DFT results

At the r2SCAN meta-GGA level, Ag replacing Li (Ag$_{\mathrm{Li}}$) in wurtzite LiBr (1 out of 18) shows a substitution energy E$_{sub}$ of 2.70 eV. According to HSE06@PBE, wurtzite MgTe in P63mc has a calculated smallest valence-to-conduction band gap at the same k-point of 3.136 eV. Experimentally, it has a band gap of 3.49 eV (β, wurtzite, direct). According to PET-OMat-S (machine-learned potential), CuPt-ordered Ga2AsSb in R3m has a formation energy from the elements of -0.21 eV atom⁻¹. At the r2SCAN meta-GGA level, Al replacing Sn (Al$_{\mathrm{Sn}}$) in zinc blende SnC (1 out of 16) shows a unit-cell parameter a of 5.023 angstrom, an average nearest-neighbor distance at the 4-coordinate dopant site of 2.053 angstrom and a ΔV$_{atom}$/V$_{atom}$ of -1.648 %.